Simulation summary

LiNbRhGa (F-43m) was studied in WC, where its computed smallest direct gap equals 1.008 eV.